bare monoclinic-phase ZrO<sub>2</sub> (-111) substrate, C atom (in C6H18N3Zr; bonded to 3 H and N; C-N 1.46 Å) of reacted Zr(NMe2)4 (split into C6H18N3Zr (on O and Zr) and C2H6N (on Zr)), 0.75 nm⁻² coverage by HSE06 ΔSCF on r2SCAN+rVV10 geometries (remark: not checked against measurements; other products may be lower) => core-level C 1s binding-energy shift (relative to C bonded to 3 H and N in gaseous Zr(NMe2)4, a mean over 8 such atoms) -0.93 eV
amorphous HfO2 with 6.7 F per nm², C atom (bonded to 3 H and N; one of 6 alike) of intact adsorbed HfCp(NMe2)3, coverage 0.84 per nm² by PBEsol ΔSCF on r2SCAN+rVV10 geometries (remark: not checked against measurements; one small patch, and a learned potential made the glass; the surface is metastable, as it has a lower form) => core-level C 1s binding-energy shift (relative to C bonded to 3 H and N in gaseous HfCp(NMe2)3) 0.29 eV
amorphous Al<sub>2</sub>O<sub>3</sub> surface at a coverage of 7.2 OH per nm², C atom (bonded to H and 2 C; one of 5 alike) of intact adsorbed benzaldehyde, 0.90 nm⁻² coverage by PBEsol ΔSCF on r2SCAN+rVV10 geometries (remark: not checked against measurements; one small patch, and a learned potential made the glass; the surface is metastable, as it has a lower form; less sure, as electrons probably drifted into a level that the hole pulls down) => core-level C 1s binding-energy shift (relative to C bonded to H and 2 C in gaseous benzaldehyde, a mean over 5 such atoms) -0.18 eV
dried amorphous SiO2, with strained, exposed Si and 1.4 free OH per nm², C atom (bonded to 2 H, C and Si) of intact adsorbed (3-aminopropyl)triethoxysilane, coverage 0.69 per nm² by HSE06 ΔSCF on r2SCAN+rVV10 geometries (remark: not checked against measurements; one small patch, and a learned potential made the glass; the surface is metastable, as it has a lower form) => core-level C 1s binding-energy shift (relative to C bonded to 2 H, C and Si in gaseous APTES) 0.74 eV
(0001)-oriented wurtzite-phase ZnO, surface-hydroxylated to 5.6 bridging OH groups/nm², C atom (bonded to 3 H and N; C-N 1.45 Å; one of 4 alike) of intact adsorbed Hf(NMe2)4, 0.92 nm⁻² coverage by r2SCAN ΔSCF on r2SCAN+rVV10 geometries (remark: not checked against measurements; the slab has an unscreened polarization field; a bond of the surface opens) => core-level C 1s binding-energy shift (relative to C bonded to 3 H and N in gaseous Hf(NMe2)4, a mean over 8 such atoms) -2.64 eV, initial-state part of the C 1s shift (relative to C bonded to 3 H and N in gaseous Hf(NMe2)4, a mean over 8 such atoms) -1.69 eV, final-state (screening) part of the C 1s shift (relative to C bonded to 3 H and N in gaseous Hf(NMe2)4, a mean over 8 such atoms) -0.95 eV